PBEsol ΔSCF on r²SCAN+rVV10 geometries run on hydroxylated hexagonal La₂O₃(0001) (10.0 OH/nm²), surface O atom (bonded to H and 2 La, and to Si of the adsorbate; donating an H bond to O; 0.2 Å above the adsorbate-free surface's top heavy atom) beside the adsorbed product of the step O-H* + Si2Cl6 → O-Si(SiCl3)Cl2* + HCl (SiCl3 = trichlorosilyl), adsorbate coverage of 0.83 per nm² (remark: its lab check passed, but had no case like this; one of several forms of this termination; the surface is metastable, as it has a lower form; the substrate's O line converged slowly; the product may have lower forms; a little less sure, as it converged slowly) finished: E_B(O 1s) − E_B(substrate O 1s) = 2.97 eV
r²SCAN ΔSCF on HSE06 geometries run on HfO₂ on SiO₂/Si(001), O atom (bonded to 2 Si at 1.65 to 1.66 Å with an angle of 145°; 1.7 Å from the defect's centre; 0.1 Å into the Si from the Si/SiO2 interface at the channel's upper face) at a Si dangling bond (backed by two Si and one O) (charge 0; spin moment 1 μB; 0.6 Å into the Si from the Si/SiO2 interface at the channel's upper face) in a stack (remark: atoms' shifts narrowly missed their lab check; one small model of the interface; the mean of any spin-split line) finished: E_B(O 1s, with defect) − E_B(O 1s, same atom without defect) = -0.12 eV
HSE06 ΔSCF on r²SCAN geometries run on amorphous indium gallium oxide with an atomic In:Ga ratio of 3:1, O atom (of a hydroxyl; neighbours In at 2.17 Å (which has 6 O), In at 2.20 Å (6 O); H at 0.972 Å; 0.97 Å from the defect) at interstitial H (charge -1; as a hydroxyl; nearest metals In at 2.4 Å, In at 2.6 Å, In at 2.8 Å, In at 2.8 Å and In at 3.5 Å) (remark: a learned potential made the glass; it may ionize in a larger cell; metals trap two of the electrons, and in HSE06 such forms are almost never as stable as charge +1; includes a lasting rearrangement of the glass; without the cell's charged background, about 0.2 eV higher per unit of positive charge) finished: core-electron binding energy shift ΔCEBE of O 1s from the O mean in the defect-free film = 1.39 eV
HSE06 ΔSCF on r²SCAN+rVV10 geometries run on α-cristobalite SiO2(101) with 4.9 single silanols per nm², O atom (in a molecule with no bond to the surface; bonded to B and C; accepting an H bond from O; one of 3 alike) of intact adsorbed B(OMe)3, coverage 0.61 per nm² (remark: not checked against measurements) finished: core-level O 1s binding-energy shift (relative to O bonded to B and C in gaseous B(OMe)3) = 0.71 eV